Si₀.₅Ge₀.₅(100)-p(2×2) (clean, asymmetric-dimer model), reacted Cl2 (split into 2 × Cl (on Si)), surface coverage 0.82 nm⁻² by r2SCAN on r2SCAN+rVV10 geometries (remark: one random arrangement of the alloy; other products may be lower) → ΔE_vac (adsorbate-covered minus adsorbate-free surface) 0.32 eV
quartz (SiO₂) (space group #154), complex of substitutional P on the Si site and substitutional Zr on the Si site (P_{Si}–Zr_{Si}), charge 0, spin 1/2, about C1 symmetry, nucleus: P with 4 O at 1.58 to 1.73 Å, part of the defect and with the most spin by HSE06 (remark: this charge is never the stable one; the isotropic part lacks core polarization) → ³¹P HFC A_xx (principal value of smallest magnitude) 3171 MHz, ³¹P A-tensor principal component of second-largest magnitude 3206 MHz, largest-magnitude eigenvalue of A(³¹P) 3638 MHz
second intermediate in the aqueous oxidation of the Ge-Si bond of Ge(OH)-Si at a corner of a ten-atom cage cut from silicon and capped with H, as on a (111) face, with Si elsewhere (a cluster model of SiGe) by H2O2, 3 further explicit waters, etchant at 1 mol/L, multistep oxidation; at this point: with the bond broken and nothing in its place by ωB97M-V/SMD//B3LYP-D4 → net atomic charge of the germanium centre from intrinsic atomic orbitals -0.06 e, intrinsic atomic orbital (IAO) charge of the departing silicon 0.86 e
NbAl₃ (space group #139), substitutional Ta on the Al site (Ta_{Al}), lowest-energy inequivalent site by r2SCAN → Ta Bader charge -0.18 e, Ta site moment, m(Ta) 0 Bohr magnetons, trace of the relaxation volume tensor 5.2 Å3, shortest tantalum-niobium distance 2.78 Å, shortest tantalum-aluminum distance 2.88 Å